1. aminated monoclinic HfO<sub>2</sub>(001) with 3.8 × 10¹⁴ cm⁻² bridging NH<sub>2</sub> and 3.8 × 10¹⁴ cm⁻² bridging OH, reaction MoCl5 → MoCl4* + Cl*, A = 1.06 nm² per cell: optB88-vdW//r2SCAN+rVV10 (remark: not checked against measurements; the slab has a lower form) reaction energy (from the separated reactants to the adsorbed products) -1.73 eV